Pb2Ge2S3Se3 (C2/m) was studied in HSEsol, where its calculated band gap equals 0.00 eV.
Si2CO6 (C222) was studied in revPBE, where its calculated band gap equals 6.37 eV.